DFT results

Calculations on an O atom (neighbours Ga at 1.82 Å (which has 4 O), Ga at 1.87 Å (5 O), In at 2.17 Å (6 O)) in InGaZnO4 quenched into the amorphous state at 270 K ps⁻¹ (defect-free melt-quenched model 2, after rearrangement to a lower-energy configuration, 1 eV broadening, energies calibrated against the measured peak of ZnO) with r2SCAN with a full core hole (remark: not checked against measurements; a learned potential made the glass) yield an O K-edge XANES peak height (absolute cross section, peak 1 of 2) of 1.23 Mb and an O K-edge XANES peak height (absolute cross section, 2nd of 2 peaks) of 0.42 Mb.